Computed values

Q: What does DFT (r2SCAN) give for an O atom (bonded to 3 Ga; 2.84 Å from the defect) at interstitial H (charge -1; as a hydroxyl; nearest metals Zn at 2.4 Å, Ga at 2.5 Å, Ga at 2.6 Å, Zn at 2.6 Å and Ga at 2.9 Å) in amorphous Ga-Zn oxide (Ga:Zn = 1:1) (remark: such values missed their lab check; a learned potential made the glass; metals trap two of the electrons)?
A: The quadrupole coupling C_Q of ¹⁷O is 5.96 MHz and the field-gradient asymmetry η is 0.37.

Task: estimate the PBEsol + Landauer transport result for Mn replacing Ni at a (111) twin boundary in NiSi (MnP-type) (solute coverage 2.63 atoms/nm²) (remark: the same calculation in r2SCAN missed its lab check on pure metals' clean boundaries; what a magnetic solute adds depends strongly on the functional; may not be converged).
Answer: specific resistance added to the clean boundary's 0.28 fΩ m², specific resistance 1.75 fΩ m², mean electron reflection probability 52.1 % and Landauer conductance per area 0.2975 ×10¹⁵ S/m²

Q: What does r2SCAN+rVV10 give for polar o-HfO$_{2}$ co-doped on the cation sublattice with La (6.25%) and Nb (6.25%) (uniform cation-plane-crossing switching path through Pbcm (oxygen crosses), (001) film, ε$_{biax}$ = -2%, one quasirandom Hf$_{28}$La$_{2}$Nb$_{2}$O$_{64}$ cell)?
A: The volume per cation site (at the transition state) is 32.71 Å³ and the calculated band gap (at the transition state) is 3.59 eV.

Q: What does rev-vdW-DF2 give for the loss of one H atom from adsorbed H$_{2}$O to the Ru(0001) surface, leaving OH* and H*, at a C$_{2}$H$_{5}$ precoverage of 5.9 per nm² (1.02 nm² of surface per periodic cell) (remark: this method missed its lab check on clean surfaces' barriers; it binds differently on the clean surface)?
A: The energy of the transition state less that on the clean surface, both relative to the gas is 0.25 eV.

Q: What does HSE06-D3(BJ)//r2SCAN+rVV10 give for a neutral N atom on Si's site in H-terminated 3C-SiC(001)-(2×1) (cell cross-section 1.52 nm² parallel to the surface) (remark: r2SCAN+rVV10 missed its lab check; includes a rearrangement of the surface; its electronic state is in doubt; the dopant has lost some of that site's bonds)?
A: The segregation energy from the ninth atomic layer to the top atomic layer (negative if favourable) is -3.36 eV.

Q: What does a mean-field microkinetic model on optB88-vdW//rev-vdW-DF2 (worse than guessing on published processes) give for thermal ALD of CuAl on Al/Cu-terminated η2-CuAl(001) (axes b < c < a) from Cu(P(CH3)3)Cp, then Al(CH3)2Cl, then H2 (doses: 10 Pa for 2 s then 100 Pa for 10 s then 100 Pa for 10 s, with 5 s purges) (remark: this model missed its lab check; the precursor already loosens a ligand as it lands; the model has no sink for the precursor's carbon, so any that stays limits growth; saturation is unsure, as dense layers rebuild the surface; self-limited growth, off the film's composition, with solid C favoured; the amount may depend on the film's assumed reach)?
A: The net Al growth per cycle (300 °C) is 0.51 atoms/nm², the net Cu growth per cycle (300 °C) is 2.9 atoms/nm², the net Al growth per cycle (400 °C) is 3.1 atoms/nm² and the net Cu growth per cycle (400 °C) is 7.2 atoms/nm².

Q: What does DFT-PBEsol give for a random distribution of Cu on the Ni sublattice of cubic nickel monoaluminide (NiAl) (Pm-3m) (6.1 defects per 100 lattice sites, i.e. 12% of the Ni sublattice)?
A: The typical distance from Cu to the nearest Cu is 3.65 Å, the typical distance from Cu to the nearest Ni is 2.84 Å, the typical distance from Cu to the nearest Al is 2.50 Å, the typical distance from Ni to the nearest Ni is 2.85 Å, the typical distance from Ni to the nearest Al is 2.47 Å and the typical distance from Al to the nearest Al is 2.83 Å.

Task: estimate the rev-vdW-DF2//r2SCAN+rVV10 result for the reaction WF6 → WF5* + F* (dissociative adsorption) on bare RuO2(110) (1.18 nm² cell) (remark: r2SCAN+rVV10 missed its lab check on barriers; its electronic state is in doubt; r2SCAN+rVV10's magnetism here may be an artefact).
Answer: activation barrier (from the adsorbed state) 0.04 eV, transition-state energy (relative to the separated reactants) -1.04 eV, reverse barrier 0.50 eV and overall barrier (largest rise from any state to a later one) 0.04 eV

Q: What does HSE06 on r2SCAN geometries give for an In atom (neighbours O at 2.08, 2.16, 2.20, 2.34 and 2.43 Å; H at 1.84 Å; nearest metal Ga at 3.19 Å; 1.84 Å from the defect) at an O vacancy holding one H (charge -1; as H on metal; the missing O was bonded to 1 In, 2 Ga and 1 Zn; nearest metals Zn at 2.1 Å, In at 2.2 Å, Ga at 2.2 Å, Ga at 2.8 Å and Zn at 3.1 Å) in amorphous In-Ga-Zn-O (In:Ga:Zn = 1:4:1) (remark: such values missed their lab check, which had only other elements; a learned potential made the glass; it may ionize in a larger cell; metals trap two of the electrons, and in HSE06 such forms are almost never as stable as charge +1)?
A: The quadrupole coupling C_Q of ¹¹⁵In is 355 MHz and the field-gradient asymmetry η is 0.27.

Q: What does HISS give for a near-interface O vacancy in HfO$_{2}$/SiO$_{2}$/strained Si$_{0.5}$Ge$_{0.5}$(001) (in-plane lattice constant of Si) (1.1 Å into the amorphous SiO2 from interface 1, the upper (001) face of Si0.5Ge0.5 against SiO2, total charge 0, reaction: Si-Si + H2O → Si-OH + H-Si) (remark: one path at one site in one model; may include a change elsewhere in the stack; not checked against measurements)?
A: The energy of the initial state relative to the neutral site alone and H2O in the gas is -0.12 eV, the energy of the transition state relative to the neutral site alone and H2O in the gas is 0.24 eV and the energy of the final state relative to the neutral site alone and H2O in the gas is -2.88 eV.

Task: estimate the ωB97M-V/SMD//B3LYP-D4 result for the third transition state in the aqueous cleavage of the Si-C bond of SiF3-CH3 (a cluster model of a low-k organosilicate) by F⁻ (6 further explicit waters, etchant at 1 mol/L, associative path; at this point: Si-C breaks and H transfer).
Answer: Si-C Wiberg bond order (bond to the leaving group) 0.38, intrinsic atomic orbital charge on the central Si 1.97 e and intrinsic atomic orbital charge on the leaving C -0.91 e

Q: What does PBEsol ΔSCF on r2SCAN+rVV10 geometries give for an O atom (bonded to C, and to 2 Mo of the surface; one of 2 alike) of intact adsorbed Cr(CO)6 on pristine Mo(110) (surface concentration Γ = 0.89 nm⁻²) (remark: its lab check passed, but had no case like this)?
A: The core-level O 1s binding energy (from the Fermi level, calibrated to one measured line) is 531.51 eV.

Task: estimate the r2SCAN+rVV10 result for SiH$_{2}$Cl$_{2}$ on fluorinated rutile GeO$_{2}$(110) (5.6 terminal F and 5.6 bridging F per nm²) (undissociated, 0.93 molecules/nm²) (remark: at best metastable, as a reacted form is lower in r2SCAN+rVV10).
Answer: net Bader charge on the adsorbate 0.04 e and vacuum level shift on adsorption -0.29 eV

Q: What does hybrid DFT (HSE06) give for interstitial H in amorphous In-Hf oxide (In:Hf = 5:1) (155-atom sample no. 6, Fermi level at the conduction band minimum, against ½H2) (remark: a learned potential made the glass; the activation energy is too high, to judge by measurements on In-Ga-Zn oxides)?
A: The lowest formation energy plus long-range migration barrier (charge +1) is 0.25 eV.

Q: What does LC-ωPBE-D3(BJ)/SMD//B3LYP-D4 give for the aqueous cleavage of the Si-C bond of Si(OH)2-CH2 in the ring Si(OH)2CH2(SiH2CH2) (a cluster model of SiC or SiCO) by acid hydrolysis with H3O⁺ (1 M etchant, +3 explicit H2O, direct reaction, no adduct formed) (remark: this method missed its lab check; probably too high, as the hydronium must stay beside the bond)?
A: The Gibbs energy barrier at 25 °C (largest rise from the reactants or any minimum reached first) is 117.2 kJ/mol and the log10 of the Eyring rate per bond in s⁻¹ (25 °C, 1 mol/L of etchant) is -7.7.

Q: What does rev-vdW-DF2 on r2SCAN+rVV10 geometries give for the reaction Se-Se + HCl → Se-Cl + H-Se of one molecule with one Se-Se bond in vitreous As$_{2}$Se$_{3}$ (at one 2.35 Å bond picked for a low transition state and for a low product, with the attacked Se bonded to 1 Se and 1 As, and the leaving Se to 1 Se and 1 As at an angle of 92° to the bond) (remark: barely checked against measurements; a learned potential made the glass; probably about 0.2 eV too low, to judge by coupled cluster on molecules; the highest of 2 saddles)?
A: The transition-state energy (relative to the free gas and the empty glass) is 0.43 eV and the activation barrier (from the molecule's lowest state beside the bond) is 0.38 eV.